Calculated properties

diamond-cubic Ge [Fd-3m, no. 227], nitrogen-aluminum pair (N_Ge–Al_Ge), at the measured lattice, charge -1, spin 1/2, about Cs symmetry, nucleus: Ge with 4 Ge at 2.44 to 2.45 Å, 2.45 Å from the atom with the most spin, mean of 2 alike by PBEsol on HSE06 geometries (remark: this charge is never the stable one; the isotropic part lacks core polarization) -> a_iso(⁷³Ge) -4.54 MHz, anisotropic ⁷³Ge hyperfine coupling constant b (A∥ = a + 2b) -1.56 MHz
quartz-type GeO2, aluminum-aluminum pair (Al_Ge–Al_Ge), charge -1, spin 1/2, about C1 symmetry, nucleus: Ge with 4 O at 1.70 to 1.75 Å, 4.35 Å from the atom with the most spin by DFT-HSE06 (remark: the isotropic part lacks core polarization) -> a_iso(⁷³Ge) 0.57 MHz, anisotropic ⁷³Ge hyperfine coupling constant b (A∥ = a + 2b) -0.04 MHz